{"compound": "cerous bromide", "space_group": "No. 176", "method": "r²SCAN+U", "net magnetic moment μ [μB/atom]": 0.25}
{"compound": "La6CoTe2", "space_group": "P-62m", "method": "r²SCAN+rVV10", "closest La–Co contact distance [Å]": 2.87, "closest La–Te contact distance [Å]": 3.32}
{"compound": "Fr2KLaF6", "space_group": "No. 225", "method": "r²SCAN shifted to the HSE06 gap", "zero-frequency electronic refractive index": 1.51, "ε_inf": 2.28, "optical constant n at 589 nm": 1.52, "Abbe coefficient": 79, "E_onset (direct absorption, α = 1/μm) [eV]": 8.22, "calculated onset–gap separation (E_onset − E_gap) [eV]": 0.43}
{"compound": "Sr2AlSi3", "space_group": "No. 44", "method": "r2SCAN", "V_zz at the Al nucleus [×10²¹ V/m²]": -0.67, "aluminum electric field gradient (EFG) asymmetry parameter": 0.01, "modulus of the aluminum nuclear quadrupole coupling e²Qq/h [MHz]": 2.37, "highest zero-field quadrupole resonance frequency of the Al nuclei [MHz]": 0.712}
{"compound": "Ti2Nb3B6", "space_group": "No. 65", "method": "r2SCAN", "elastic constant C44 [GPa]": 225, "elastic constant C55 [GPa]": 261, "elastic constant C66 [GPa]": 213}
{"compound": "La4AsTe2Se", "space_group": "No. 10", "method": "r²SCAN+rVV10", "occupation n_5d per La atom": 2.1, "occupation n_4f per La atom": 0.2, "barycentre of the filled part of the La 4f band referenced to the Fermi energy [eV]": -2.23, "occupation n_4s per As atom": 1.4, "barycentre of the filled part of the As 4s band referenced to the Fermi energy [eV]": -10.71, "occupation n_4p per As atom": 3.7}
{"compound": "La2Si2O7", "space_group": "C2/m", "method": "r2SCAN", "m_e* [m_e]": 0.73}
{"compound": "EuSc2O4", "space_group": "No. 227", "method": "r2SCAN", "formation enthalpy [eV atom⁻¹]": -3.61}
{"compound": "ScTi2Ga2", "space_group": "No. 127", "method": "r2SCAN", "V_zz at the Sc nucleus [×10²¹ V/m²]": 1.15, "scandium electric field gradient (EFG) asymmetry parameter": 0.00, "modulus of the scandium nuclear quadrupole coupling e²Qq/h [MHz]": 6.11, "highest zero-field quadrupole resonance frequency of the Sc nuclei [MHz]": 1.31, "V_zz at the Ti nucleus [×10²¹ V/m²]": -2.75, "titanium electric field gradient (EFG) asymmetry parameter": 0.48}
{"compound": "LaCeRu2Sn2", "space_group": "No. 8", "method": "r2SCAN", "closest Ce–Ru contact distance [Å]": 2.23, "closest La–Ru contact distance [Å]": 2.64, "closest Ru–Sn contact distance [Å]": 2.68}
{"compound": "PdPtAuIn", "space_group": "No. 47", "method": "r2SCAN", "elastic constant C11 [GPa]": 233, "elastic constant C12 [GPa]": 150, "elastic constant C13 [GPa]": 145, "elastic constant C22 [GPa]": 237, "elastic constant C23 [GPa]": 131, "elastic constant C33 [GPa]": 234}
{"compound": "HfTiNbAu", "space_group": "No. 99", "method": "r2SCAN", "electronic density of states at the Fermi level N(E_F) [per eV per atom]": 0.96}
{"compound": "Cs4AuSF", "space_group": "No. 107", "method": "r²SCAN+rVV10", "occupation n_2p per F atom": 5.9, "occupied F 2p band centre relative to the VBM [eV]": -3.74}
{"compound": "K2Zn2BiAs", "space_group": "P-6m2", "method": "r²SCAN+rVV10", "PDOS(E_F) of zinc 3d orbitals per eV per atom of Zn": 0.004, "PDOS(E_F) of bismuth 6s orbitals per eV per atom of Bi": 0.00, "PDOS(E_F) of bismuth 6p orbitals per eV per atom of Bi": 0.19, "PDOS(E_F) of arsenic 4s orbitals per eV per atom of As": 0.007, "PDOS(E_F) of arsenic 4p orbitals per eV per atom of As": 0.010}
{"compound": "Nb2Pd9Zn", "space_group": "No. 123", "method": "r2SCAN", "interband contribution to ε_2 at 0.5 eV": 31, "interband contribution to ε_2 at 0.75 eV": 32, "interband contribution to ε_2 at 1 eV": 40, "interband contribution to ε_2 at 1.25 eV": 49, "interband contribution to ε_2 at 1.5 eV": 43, "interband contribution to ε_2 at 2 eV": 43}
{"compound": "La2NiAu", "space_group": "No. 31", "method": "r2SCAN", "occupation n_5d per Au atom": 9.5, "barycentre of the filled part of the Au 5d band referenced to the Fermi energy [eV]": -5.25}